First-principles data

r2SCAN+rVV10 run on Sb2Po [P-3m1] finished: magnetic moment = 0.00 μB/atom
r2SCAN run on Mg2O4Si [No. 113] finished: magnetic moment = 0.00 μB/atom
HSE06 run on HgMnTe [No. 129] finished: magnetic moment = 0.00 μB/atom
r2SCAN+rVV10 run on Cd3Na2S6 [No. 5] finished: magnetic moment = 0.00 μB/atom